crystal & symmetry & functional & result \\
\hline
MgPd$_5$Al$_4$ & P4/mmm, tetragonal & DFT (PBEsol) & volume per atom 14 Å3/atom \\
Sr$_2$ZnNSb & P2$_1$/m, monoclinic & r2SCAN meta-GGA & lattice constant a 7.100 Å; length of lattice vector b 4.200 Å; c-axis length 8.844 Å \\